First-principles data

## reaction in water in which peracetic acid oxidizes the Si–Si bond of SiH2(OH)–SiH2F (a molecular model of silicon), stepwise oxidation mechanism, 3 additional explicit waters, etchant concentration 1 mol/L
PBE0-D3(BJ)/SMD//B3LYP-D4 results
remark: this method missed its lab check
free energy of the pre-reaction complex with respect to the isolated reactants at 25 °C: 11.9 kJ mol⁻¹
intermediate Gibbs free energy w.r.t. reactants at infinite separation (unbroken bond, 25 °C): 27.7 kJ mol⁻¹
TS2 free energy at 25 °C referenced to infinitely separated reactants (Si-O bond making, Si-Si and O-O bond breaking): 51.6 kJ mol⁻¹
G(product complex) − G(separated reactants) at 25 °C: -536.3 kJ mol⁻¹

## α-cristobalite SiO2(101) slab with single (Q3) silanols at a coverage of 4.9 nm⁻², C atom (in C6H17HfN2O; bonded to 3 H and N; 3.9 Å above the adsorbate-free surface's top heavy atom) of the adsorbed product of the step O-Hf(NEtMe)3* + H2O → O-Hf(NEtMe)2(OH)* + HNEtMe (earlier: Hf(NEtMe)4 binds at O-H and loses NEtMe as HNEtMe), surface concentration Γ = 0.61 nm⁻²
PBEsol ΔSCF on r2SCAN+rVV10 geometries results
remark: not checked against measurements; the product may have lower forms
XPS chemical shift of C 1s referenced to C bonded to 3 H and one N in TEMAHf vapor: -0.11 eV

## the reaction Al(CH3)2ClF* → Al(CH3)2F* + Cl* on Al/Rh-terminated RhAl(110)
harmonic transition-state theory on RPBE//rev-vdW-DF2 results
log10 k_fwd (s⁻¹) at 200 °C: 8.3
log10 k_fwd (s⁻¹) at 300 °C: 9.1
log10 k_fwd (s⁻¹) at 400 °C: 9.7
log10 of the site-normalized backward rate constant in s⁻¹ at unit coverages, 300 °C: 8.7

## P21/c-phase Hf0.5Zr0.5O2 doped with aluminum (6.25% of cations), with oxygen vacancies on 1.56% of oxygen sites for charge compensation and on another 1.56% without compensation, zero pressure, one Hf15Zr15Al2O62 SQS
r2SCAN results
remark: not checked against measurements
total energy difference with respect to the polar Pca2_1 polymorph: -30.3 meV per formula unit

## dissociation of adsorbed MoCl2 into adsorbed MoCl and Cl on Cl-precovered Mo(110) (7.1 Cl atoms per nm²), lateral cell area: 1.12 nm²
rev-vdW-DF2 results
remark: the saddle has no imaginary mode on a rigid slab; the layer rearranges into a higher form than its reference, and a lower one may exist
d(Mo–Cl) at the transition state for the bond being cleaved: 3.04 angstrom
q_Bader(ads) at the TS: -0.57 e
ZPE correction to the forward barrier: -0.01 eV

## gas-phase reaction SiF3I → SiF3 + I
CCSD(T)//PBE0-D3(BJ) results
enthalpy of bond dissociation at 298 K: 328.5 kJ mol⁻¹

## amorphous HfO2 with 6.7 OH per nm², reaction OH* + HexSH → C6H13S* + H2O (HexSH = hexanethiol), 1.19 nm² cell
ωB97M-V//r2SCAN+rVV10 results
remark: not checked against measurements; one patch of a glass that a learned potential made
final-state energy with products adsorbed, relative to reactants at infinite separation: -1.34 eV
ΔE_rxn (separated reactants → separated products): -0.45 eV
reaction energy for desorption of the gaseous product: 0.89 eV

## wurtzite GaN with Ca on 4.17% of the cation sites and Ti on 4.17% of the cation sites, stress-free, one quasi-random Ga44Ca2Ti2N48 cell, single domain
HSE06 results
remark: not checked against measurements
elastic stiffness coefficient c11 (Voigt notation): 337 GPa
elastic stiffness coefficient c12 (Voigt notation): 133 GPa
elastic stiffness coefficient c13 (Voigt notation): 104 GPa
elastic stiffness coefficient c33 (Voigt notation): 354 GPa
elastic stiffness coefficient c44 (Voigt notation): 92 GPa

## amorphous In-Ga-Zn oxide (In:Ga:Zn = 1:1:2), O atom (of a hydroxyl; neighbours Ga at 1.89 Å (which has 4 O), Zn at 2.16 Å (3 O), In at 2.50 Å (6 O); H at 0.966 Å; 0.97 Å from the defect) at interstitial H (charge -1; as a hydroxyl; nearest metals Ga at 2.5 Å, Zn at 2.8 Å, In at 2.9 Å, Ga at 3.0 Å and Zn at 3.3 Å)
r2SCAN results
remark: such values missed their lab check; a learned potential made the glass; metals trap two of the electrons, and in HSE06 such forms are almost never as stable as charge +1; includes a lasting rearrangement of the glass
¹⁷O quadrupolar coupling constant C_Q: -6.63 MHz
η_Q: 0.80

## Si(100)-(2×1):F with F–Si–Si–F dimers, surface F atom (bonded to Al of the adsorbate; 1.2 Å below the adsorbate-free surface's top heavy atom) beside reacted AlMe2(OiPr) (turned into C5H13AlFO (with F from the slab, on Si)), surface concentration Γ = 0.85 nm⁻²
PBEsol ΔSCF on r2SCAN+rVV10 geometries results
remark: its lab check passed, but had no case like this; other products may be lower
F 1s core-level binding energy (CLBE, from the surface's pre-adsorption vacuum level, aligned to one measured peak): 690.42 eV

## NiO bulk (space group Fm-3m), etch reaction NiO(s) + 2 HCOOH(g) → Ni(HCOO)2(g) + H2O(g)
HSE06-D3(BJ)//r2SCAN+rVV10 results
remark: only r2SCAN+rVV10 has a lab check's verdict; another spin state is close in energy
overall reaction energy, normalised to the number of atoms removed: 1.38 eV

## HCOOH(ads) → CHOH(ads) + O(ads) on Ru(0001) at a PhEt precoverage of 1.3 nm⁻², 1.59 nm² cell, PhEt: ethylbenzene
RPBE//rev-vdW-DF2 results
remark: not checked against measurements; an adsorbed state may be short-lived
reaction energy for separately adsorbed reactants and products: 0.03 eV

## wurtzite AlN with Li on 2.08% of the cation sites and Ti on 4.17% of the cation sites, stress-free, one quasi-random Al45Ti2LiN48 cell, single domain
LDA results
remark: not checked against measurements
elastic stiffness coefficient c11 (Voigt notation): 376 GPa
elastic stiffness coefficient c12 (Voigt notation): 143 GPa
elastic stiffness coefficient c13 (Voigt notation): 117 GPa
elastic stiffness coefficient c33 (Voigt notation): 333 GPa
elastic stiffness coefficient c44 (Voigt notation): 111 GPa

## Ga-substituted wurtzite Al0.67Sc0.33N (8.33% cation-site substitution), (0001) film, ε_xx = ε_yy = +2%, single SQS cell (Al28Sc16Ga4N48)
PBEsol results
remark: the same calculation in r2SCAN+rVV10 missed its lab check
k_t²: 36.5 %

## short-circuited W(110)/Hf0.5Zr0.5O2(001)/W(110) capacitor with a polar Pca2_1 film, 8 cation planes thick, ordered alloy, bcc W strained to fit the film, abrupt single-domain model, polarization counted from cubic fluorite, with 1 O removed for each outermost cation at its top interface, at the top electrode
RPBE on r2SCAN+rVV10 geometries results
remark: the same calculation in r2SCAN+rVV10 missed its lab check; includes any change in the interface's bonding
electron barrier change ΔΦ_n upon polarization switching (away from the electrode minus toward it): 0.93 eV

## monoclinic Ga2O3 (β phase, C2/m) with a substitutional F density of 6.3×10²⁰/cm³ (1.11% of the O lattice sites), neutral dopant in a periodic supercell, site coordinated by 3 Ga (1 tetrahedral), undoped r2SCAN lattice parameters, C_s site symmetry, without SOC
TASK on r2SCAN geometries results
remark: the same calculation in HSE06 missed its lab check; another form is close in energy, and other methods may prefer it
Fermi energy E_F above the valence-band maximum (VBM): 4.778 eV
blue shift of the absorption edge: 0.727 eV
electron effective mass from the plasma frequency: 0.406 m_e
bare plasma energy: 1.47 eV